- Ge3Si3N8 (Imm2), neutral N vacancy (site 2 of 4), 28-atom cell, from the pure elements: revPBE (remark: doubtful: it includes the strain energy of another functional's geometry) defect formation energy 2.40 eV
- HfZrTiN3 (P3m1), W substituting for Ti, 1 in 4: TPSS density of states within about 0.4 eV of the Fermi level 0.350 states/eV per atom
- FeSi-type OsSi (P213), (001) surface, 7.2 Å film: PW91 work function 4.90 eV
- Cu2Sb-type MnAlGe, (100) slab, 7.7 Å film: LDA (remark: doubtful: it includes the strain energy of another functional's geometry) surface energy 1.74 J/m2
- In4Ga4SSe7 (P3m1, No. 156): LDA energy of formation -0.52 eV/atom
- sylvite (KCl), (110) slab, 11.0 Å film: rSCAN ionization energy 6.10 eV; vs experimental value: KCl (Fm-3m): ionisation energy 8.72 eV (photoelectric threshold)
- 6H-ZnS (P63mc): PBE lattice constant a 3.848 Å, lattice constant c 18.88 Å; vs experimental value: a = 3.82, c = 18.71 Å (6H)
- VIrO4 (Cmmm, No. 65), (100) slab, 12.6 Å film: LDA surface energy 1.39 J/m2